crystal; symmetry; functional; real dielectric function ε1(633 nm); imaginary dielectric function ε2(633 nm)
Al₃Ir₂La; C2/m; r2SCAN meta-GGA; -4.9; 16
Sc₈CAs₃S₃; R3̄m; r2SCAN meta-GGA; 6.1; 5.3
Rh₃FeTi₈; P4/mmm; r2SCAN meta-GGA; 4.2; 34
InAuAgBa; R3m; r2SCAN meta-GGA; -7.1; 7.7
Y₃La; P6₃/mmc; r2SCAN meta-GGA; -1.3; 20
V4CrMn5; P4/mmm; r2SCAN meta-GGA; 3.1; 18
AlPd₂Y₆; Immm; r2SCAN meta-GGA; -3.3; 16
Pt₂Pd₃Ba; P6/mmm; r2SCAN meta-GGA; -8.5; 20
PrPd2Si2; I4/mmm; r2SCAN meta-GGA; -4.0; 8.9
La2Sc2Ge2O; I4/mmm; r2SCAN meta-GGA; 4.4; 16
BaCaNi3Ge2; Pmma; r2SCAN meta-GGA; -1.9; 12
SrNiGa; P4/nmm; r2SCAN meta-GGA; -2.9; 10
MoNb₅; Cmmm; r2SCAN meta-GGA; -2.8; 23
Pt₄PdZr; Cmcm; r2SCAN meta-GGA; 0.84; 25
Tl₂MgYb; Fm3̄m; r2SCAN meta-GGA; -20; 11
InZn₂Ag₉; P4/mmm; r2SCAN meta-GGA; -19; 8.6
Ag2MgAlTe4; I-4; r2SCAN+rVV10; 4.8; 0.98
Sn₃PtNb₁₂; Pmmm; r2SCAN meta-GGA; -5.1; 31
Zn₂Pd₃Sc₂; C2/m; r2SCAN meta-GGA; -6.0; 13
CeNa₅O₄; C2/m; r2SCAN+U; 2.7; 2.6
Cu₂YCa; P4/mmm; r2SCAN meta-GGA; -3.1; 6.4
Mn₂CaC₂; I4/mmm; r2SCAN meta-GGA; 1.8; 12
Sn₂Sc₂Sr₂O; I4/mmm; r2SCAN meta-GGA; 8.0; 12
Mn₂SrC₂; I4/mmm; r2SCAN meta-GGA; 2.5; 12